* NiAs-type PtSn [P6$_{3}$/mmc, no. 194], Ge$_{\mathrm{Sn}}$ center, 25% Ge doping: rVV10 average DOS within approximately ±0.4 eV of the Fermi level 0.438 states/eV per atom